Calculated properties

Formula; Space group; Functional; F K-edge XLD [Mb]; E_CBM − E_peak for the first F K-edge XANES peak (BSE) [eV]
MgGa2H2F6; C2/m; BSE on r2SCAN; 2.03; 1.8
GaK3F6; No. 225; BSE on r2SCAN; 0.00; 2.7
SnF4; No. 139; BSE on r2SCAN; 2.21; 1.2
monoclinic SF6; -; BSE on r2SCAN; 4.31; 5.8
TaLiF6; No. 148; BSE on r2SCAN; 0.15; 4.7
AlRb2F5; No. 123; BSE on r2SCAN; 0.93; -0.6
cubic MoF6; -; BSE on r2SCAN; 0.00; 5.4
zhangpeishanite (BaClF); -; BSE on r2SCAN; 1.28; 0.2
Mg2NF; I41/amd; BSE on r2SCAN; 2.40; -0.6
SbNS2F6; No. 12; BSE on r2SCAN; 2.63; 2.3
ZnSb2F8; No. 12; BSE on r2SCAN; 2.23; 1.4
MgSrF4; No. 36; BSE on r2SCAN; 2.14; 1.0
PbFCl-type NdSeF; -; BSE on r2SCAN; 0.81; -1.7
RhTl3F6; No. 225; BSE on r2SCAN; 0.00; 2.3
RbSO2F; P21/m; BSE on r2SCAN; 6.19; 4.6
BaZrF6; Cmme; BSE on r2SCAN; 0.87; 3.4